First-principles data

At the r2SCAN level, Hf4Cr4Si7 [I4/mmm] shows a log moment slope with log volume of 3.42 and a hydrostatic bulk modulus of 144 GPa.
At the r2SCAN level, TaWRh6 [P4/mmm] shows a states at the Fermi level of 0.55 per eV per atom.